First-principles data

| Formula | System | Method | Remark | min. Ta-Ta bond distance [Å] | Longest Ta–Ta bond [Å] | Bond length between surface Ta and adsorbate Cl [Å] |
|---|---|---|---|---|---|---|
| clean Ta(110) surface | surface Ta atom (bonded to 10 Ta, and to Cl of the adsorbate; level with the adsorbate-free surface's top heavy atom; one of 5 alike) beside the adsorbed product of the step WCl5 → WCl4* + Cl*, coverage 0.81 per nm² | r²SCAN+rVV10 | the product may have lower forms | 2.76 | 3.28 | 2.61 |